Computed values

With rev-vdW-DF2, we obtain for ordered RbI0.25Br0.75 (space group Pm-3m, #221) a volume per atom of 43.0 A^3/atom.
With DFT-r2SCAN, we obtain for CsVP2S7 (space group C2) a net spin moment of 0.00 μ_B/atom.
Calculations on Ca2CrOsO6 (space group P21/m) with a study of an altermagnet's splitting in HSE06 (with r²SCAN's k-mesh correction) yield an average altermagnetic splitting ⟨ΔE⟩ from HSE06 of 0.025 eV.
Calculations on Ba2 Bi1 Cl2 Cs1 (space group P-3m1, #164) with HSEsol yield a net spin moment of 0.00 μ_B/atom.
Calculations on Cs2 Hg1 I4 (space group Pnma, #62) with DFT-HSE06 yield a calculated E_g^dir of 2.92 eV and a bandgap calculated with spin–orbit coupling (SOC) of 2.70 eV.
With DFT-r2SCAN, we obtain for Ca3ZnS3Br2 (space group P3m1) a theoretical density of 3.15 g/cm3, an E_compound − E_competing phases of 116 meV per atom and a cohesive energy per atom of 4.11 eV per atom.
Calculations on Cd2 Fe1 O4 (space group Pbam, #55) (double counting: following, kelvin: 600) with PBEsol+DMFT at 600 K yield a magnetic-ion contribution to the states at the poorer edge of that gap of 0.0 %.
With DFT-r2SCAN, we obtain for Hf1 In1 Ru2 (space group Fm-3m, #225) a net spin moment of 0.00 μ_B/atom.
With DFT-r2SCAN, we obtain for Ca1 In2 P2 (space group P63/mmc, #194) a theoretical density of 4.44 g/cm3, an E_compound − E_competing phases of -69 meV per atom and a cohesive energy per atom of 3.51 eV per atom.
With DFT-r2SCAN, we obtain for Ti5Mn7H3 (space group P3) a formation energy of -0.17 eV per atom.
With DFT-r2SCAN, we obtain for B4 Ta1 V1 (space group P6/mmm, #191) a theoretical density of 9.01 g/cm3, an E_compound − E_competing phases of 36 meV per atom, a cohesive energy per atom of 6.96 eV per atom and a total DOS at the Fermi energy of 0.37 per eV per atom.
With r²SCAN+U, we obtain for Cl5 Cs1 W1 (space group P4/m, #83) a largest local moment of 1.26 μ_B, a μ_0M of 0.00 T and a ferromagnetic stabilization energy relative to the lowest competing magnetic order of -35 meV per magnetic atom.
With DFT-r2SCAN, we obtain for Y2Co2Al (space group Immm) a formation energy of -0.27 eV per atom.
Calculations on Ba2CaWO6 (space group Fm-3m) with r²SCAN+U yield a shear modulus μ of 71 GPa and a Young's modulus of 179 GPa.
With r²SCAN+U, we obtain for Br2 V1 (space group Fd-3m, #227) a current spin polarization P (maximized over direction) of 0.0 %, a maximum altermagnetic spin splitting of 0.00 eV, a mean altermagnetic spin-splitting energy ⟨ΔE⟩ of 0.000 eV and an energy of the lowest non-altermagnetic order relative to the lowest altermagnetic order of -0.7 meV per magnetic atom.
Calculations on H8 Mg1 Ti10 (space group R-3m, #166) with DFT-PBE yield a theoretical density of 4.17 g/cm3, an E_compound − E_competing phases of 58 meV per atom, a cohesive energy per atom of 4.07 eV per atom and a total DOS at the Fermi energy of 0.93 per eV per atom.